{"compound": "delta′-strontium metasilicate", "system": "(011) slab", "method": "r2SCAN", "surface energy [J/m2]": 0.9}
{"compound": "Pd5Au2Ga", "space_group": "I4/mmm", "system": "(001) slab", "method": "r2SCAN", "surface energy [J/m2]": 1.5}
{"compound": "BaSrGdBiO6", "space_group": "P21", "system": "(001) surface", "method": "r2SCAN+rVV10", "surface energy [J/m2]": 1.2}
{"compound": "LaPd2Ga3", "space_group": "P6/mmm", "system": "(11-21) slab", "method": "r2SCAN", "surface energy [J/m2]": 1.2}
{"compound": "Nd8BiCr7O24", "space_group": "P-1", "system": "(1-10) surface", "method": "r2SCAN+U", "surface energy [J/m2]": 1.4}
{"compound": "WMo", "space_group": "Cmmm", "system": "(021) slab", "method": "PBEsol", "surface energy [J/m2]": 3.8}
{"compound": "magnesium metaborate", "space_group": "C2/c", "system": "(100) slab", "method": "r2SCAN", "surface energy [J/m2]": 0.5}
{"compound": "HfTiCdN", "space_group": "P-3m1", "system": "(0001) surface", "method": "r2SCAN+rVV10", "surface energy [J/m2]": 1.8}
{"compound": "Bi3SbSe6", "space_group": "P21/m", "system": "(10-2) slab", "method": "r2SCAN+rVV10", "surface energy [J/m2]": 0.2}
{"compound": "Y2Zr2O7", "space_group": "Fd-3m", "system": "(111) surface", "method": "r2SCAN+rVV10", "remark": "may be polar", "surface energy [J/m2]": 1.6}
{"compound": "FeB-type lanthanum monosilicide", "system": "(001) slab", "method": "r2SCAN", "surface energy [J/m2]": 0.9}
{"compound": "Pd6CuSn2", "space_group": "P42/mnm", "system": "(110) slab", "method": "r2SCAN", "surface energy [J/m2]": 1.4}
{"compound": "Sr2MoO4", "space_group": "Cmce", "system": "(100) slab", "method": "r2SCAN+U", "surface energy [J/m2]": 1.0}
{"compound": "Ta2MoBe2", "space_group": "P4/mbm", "system": "(201) slab", "method": "r2SCAN", "surface energy [J/m2]": 3.1}
{"compound": "Sr3Zr4Ge(AsO4)8", "space_group": "Cm", "system": "(20-1) slab", "method": "r2SCAN", "surface energy [J/m2]": 0.4}
{"compound": "As3Te4", "space_group": "R-3m", "system": "(10-17) slab", "method": "r2SCAN+rVV10", "surface energy [J/m2]": 0.2}
{"compound": "RaSrAuSi3", "space_group": "Fmmm", "system": "(111) slab", "method": "r2SCAN", "surface energy [J/m2]": 0.7}
{"compound": "rock-salt KCl", "space_group": "Fm-3m", "system": "(210) surface", "method": "r2SCAN", "surface energy [J/m2]": 0.2, "experiment": "KCl (Fm-3m): mean surface energy = 0.11 J/m² (298 K)"}
{"compound": "ScIn3S6", "space_group": "I41/amd", "system": "(001) slab", "method": "r2SCAN", "surface energy [J/m2]": 0.2}
{"compound": "alpha'-strontium orthosilicate", "space_group": "Pnma", "system": "(010) slab", "method": "r2SCAN", "surface energy [J/m2]": 0.9}
{"compound": "Ca3Ag2Ga9", "space_group": "Pmmn", "system": "(011) slab", "method": "r2SCAN", "surface energy [J/m2]": 0.9}
{"compound": "AgHg2AlTe4", "space_group": "I-42m", "system": "(110) slab", "method": "r2SCAN+rVV10", "surface energy [J/m2]": 0.3}
{"compound": "FeBi2", "space_group": "I4/mcm", "system": "(100) slab", "method": "r2SCAN", "surface energy [J/m2]": 0.1}
{"compound": "Zr4PtAl", "space_group": "I422", "system": "(001) surface", "method": "r2SCAN", "surface energy [J/m2]": 1.8}
{"compound": "Ba5Ga4Se10", "space_group": "Cmme", "system": "(111) slab", "method": "r2SCAN", "remark": "perhaps lowered by a distortion", "surface energy [J/m2]": 0.4}
{"compound": "Ga4Sb3As", "space_group": "I-42m", "system": "(101) surface", "method": "r2SCAN+rVV10", "surface energy [J/m2]": 0.8}
{"compound": "Sc3Bi2Se", "space_group": "Fddd", "system": "(102) slab", "method": "r2SCAN+rVV10", "surface energy [J/m2]": 0.7}
{"compound": "Ag2HgSnTeSe3", "space_group": "Cm", "system": "(111) slab", "method": "r2SCAN", "surface energy [J/m2]": 0.3}
{"compound": "YPd3Ga2", "space_group": "P63/mmc", "system": "(10-14) slab", "method": "r2SCAN", "surface energy [J/m2]": 1.3}
{"compound": "Hf2Ag", "space_group": "I4/mcm", "system": "(001) slab", "method": "r2SCAN+rVV10", "surface energy [J/m2]": 1.8}
{"compound": "Ni6SiS2", "space_group": "I-4m2", "system": "(001) slab, NSP calculation", "method": "r2SCAN", "surface energy [J/m2]": 0.8}
{"compound": "SrPd3Zn2", "space_group": "P6/mmm", "system": "(21-31) slab", "method": "r2SCAN", "surface energy [J/m2]": 1.2}